Calculated properties

With r2SCAN+rVV10, we obtain for TiNi2P2 (No. 164) a formation energy of -0.87 eV/atom.

With r²SCAN, we obtain for LaCoGa (No. 129) a formation energy of -0.41 eV/atom.

With r²SCAN, we obtain for V5Sn2Si (No. 140) a formation energy of -0.24 eV/atom.

Calculations on RbICl (P-1) with GGA-PBE yield a formation energy of -1.29 eV/atom.

Calculations on Ho5In3 (No. 97) with r²SCAN yield a formation energy of -0.49 eV/atom.

Calculations on EuSO4 (P21/c) with r²SCAN yield a formation energy of -2.36 eV/atom.

Calculations on TaV6Ge6 (P6/mmm) with r²SCAN yield a formation energy of -0.35 eV/atom.

With r2SCAN+U, we obtain for CuMnF4 (No. 1) a formation energy of -2.37 eV/atom.

Calculations on Rb2NpF6 (No. 63) with r²SCAN yield a formation energy of -3.63 eV/atom.

Calculations on LaIr4B4 (P42/n) with r²SCAN yield a formation energy of -0.64 eV/atom.

Calculations on CsAu2Hg2 (No. 139) with r2SCAN+rVV10 yield a formation energy of -0.21 eV/atom.

With r2SCAN+rVV10, we obtain for Ga(OH)F2 (C2) a formation energy of -2.26 eV/atom.

With r²SCAN, we obtain for KAg4Cl5 (No. 82) a formation energy of -0.91 eV/atom.

With r²SCAN, we obtain for K2SrWO5 (No. 63) a formation energy of -2.47 eV/atom.

With GGA-PBE, we obtain for TbCo4B4 (No. 137) a formation energy of -0.50 eV/atom.

Calculations on NaFeO2 (sodium ferrite) (No. 33) with r2SCAN+U+rVV10 yield a formation energy of -1.78 eV/atom. Measurements on it find a formation enthalpy of -698.3 kJ/mol (orthorhombic, 298 K).

Calculations on Lu6O7S2 (No. 148) with r²SCAN yield a formation energy of -3.51 eV/atom.

With r²SCAN, we obtain for NaThCoH6 (No. 216) a formation energy of -0.42 eV/atom.

With r²SCAN, we obtain for ThIrIn (No. 62) a formation energy of -0.86 eV/atom.

With r²SCAN, we obtain for V5Ge3 (I4/mcm) (no spin) a formation energy of -0.41 eV/atom. In experiments on V5Ge3 (tetragonal, I4/mcm), the formation enthalpy is -331.8 kJ/mol (298 K).

Calculations on zircon-type lanthanum vanadate with r2SCAN+D3 yield a formation energy of -3.29 eV/atom.

With r²SCAN, we obtain for YNi2Si (No. 194) a formation energy of -0.71 eV/atom.

With r²SCAN, we obtain for LiLu3Mg2Ga3 (No. 38) a formation energy of -0.49 eV/atom.

Calculations on La2CoReO6 (No. 14) with r²SCAN yield a formation energy of -2.61 eV/atom.

With r²SCAN, we obtain for Mn2TeO6 (No. 149) a formation energy of -1.64 eV/atom.

With rev-vdW-DF2, we obtain for vacancy-ordered double perovskite Cs2PdBr6 (Fm-3m) a formation energy of -1.07 eV/atom.

With r2SCAN+rVV10, we obtain for Na2CuBe3P3 (No. 160) a formation energy of -0.43 eV/atom.

With r²SCAN, we obtain for TlAuSe2 (P4/mbm) a formation energy of -0.28 eV/atom.

Calculations on CaSiF6 (calcium silicofluoride) (No. 225) with GGA-PBE yield a formation energy of -3.48 eV/atom. As measured, CaSiF6 (tetragonal) has a formation enthalpy of -2824 kJ/mol (298.15 K).

Calculations on Lu6NiIn2 (No. 71) with r²SCAN yield a formation energy of -0.37 eV/atom.

With r²SCAN, we obtain for LaMgZn2 (No. 63) a formation energy of -0.30 eV/atom.

With GGA-PBE, we obtain for TaW4SiB2 (No. 12) (no spin) a formation energy of -0.38 eV/atom.